Calculated properties

Q: What does LAK on r²SCAN geometries give for an O atom (bonded to 1 In, 1 Ga and 1 Zn; 3.20 Å from the defect) at interstitial H (charge +1; as a hydroxyl; nearest metals Ga at 2.4 Å, Zn at 2.5 Å, Zn at 2.7 Å, Zn at 2.7 Å and Zn at 3.2 Å) in amorphous InGaZnO4 of low density (4.75 g/cm³) (remark: such values missed their lab check; a learned potential made the glass)?
A: The ¹⁷O quadrupolar coupling constant C_Q is 4.80 MHz.